an isolated pair of neutral He and Sr atoms, lowest electronic state found, spin-unrestricted by scalar-relativistic r²SCAN => net number of unpaired spins (1.3 Å apart) 0.00, net number of unpaired spins (1.4 Å apart) 0.00, net number of unpaired spins (1.5 Å apart) 0.00, net number of unpaired spins (1.6 Å apart) 0.00, net number of unpaired spins (1.8 Å apart) 0.00, net number of unpaired spins (2 Å apart) 0.00
an isolated pair of neutral B and Co atoms, lowest electronic state found, spin-unrestricted by scalar-relativistic PBE0 (remark: unlike r2SCAN's) => net number of unpaired spins (0.4 Å apart) 0.00, net number of unpaired spins (0.45 Å apart) 0.00, net number of unpaired spins (0.6 Å apart) 0.00